{"compound": "Ge₃Se₄ (010) surface", "space_group": "C2/m", "system": "9.3-Å-thick slab", "method": "MGGAC", "computed band gap [eV]": 0.00}
{"compound": "yttrium oxyorthogermanate (Y₂GeO₅)", "space_group": "C2/c", "system": "Zn replacing Ge (ZnGe), substitution level 1/4", "method": "HSE06 hybrid DFT", "computed maximum gap around the Fermi energy [eV]": 3.380, "computed ε(lowest unoccupied) − ε(highest occupied) [eV]": 1.622, "total spin moment per cell [Bohr magnetons]": 2, "maximum spin magnetic moment on a single atom [Bohr magnetons]": 0.664}
{"compound": "MgRh₄Ge₆ (001) surface", "space_group": "I4̄2m", "system": "13.6-Å-thick slab", "method": "rev-vdW-DF2", "workfunction [eV]": 5.05}
{"compound": "TiCoSi", "space_group": "P4/nmm", "system": "neutral Si-on-Co antisite, 24-atom cell", "method": "GGA-PBEsol", "density of states N(E) averaged over approximately E_F ± 0.4 eV [states/eV per atom]": 0.629}
{"compound": "Sc₂Ga₄AlInO₁₂", "space_group": "C2", "method": "GGA-PBEsol", "average volume per atom [Å³/atom]": 11.4}
{"compound": "SrAu₃Ge", "space_group": "C2/m", "system": "neutral Au antisite on the Ge site (AuGe), 30-atom supercell", "method": "WC", "density of states N(E) averaged over approximately E_F ± 0.4 eV [states/eV per atom]": 0.344}
{"compound": "Ir₂Co₃", "space_group": "P6̄m2", "method": "GGA-PBEsol", "lattice parameter along the a axis [angstrom]": 2.626, "lattice parameter c [angstrom]": 20.34}
{"compound": "TiCo₂Al₃ (110) surface", "space_group": "P4/mmm", "system": "6.0-Å-thick slab", "method": "GGA-PBEsol", "surface energy γ [J/m^2]": 2.24}
{"compound": "LaRhSn₃", "space_group": "I4mm", "system": "neutral B in an interstitial position (Bᵢ), 25-site supercell, all Δμ = 0 relative to the elemental phases", "method": "optB88-vdW", "remark": "doubtful: it includes the strain energy of another functional's geometry", "formation energy E_f [eV]": 2.01}
{"compound": "MgTiCu4", "space_group": "F-43m", "method": "HISS", "density of states N(E) averaged over approximately E_F ± 0.4 eV [states/eV per atom]": 0.434}
{"compound": "CoPt₃Ni₂Al₆", "space_group": "C2/m", "system": "Cd replacing Al (CdAl) (next to 2 Co, 2 Ni and 4 Pt), substitution level 1/12", "method": "DFT-LDA", "remark": "not the ground state; doubtful: it includes the strain energy of another functional's geometry", "energy of substitution [eV]": 1.60}
{"compound": "MnCo5Ga2", "space_group": "I4/mmm", "method": "r2SCAN meta-GGA", "remark": "without LO-TO splitting", "maximum zone-center phonon frequency (no LO-TO splitting) [cm⁻¹]": 296}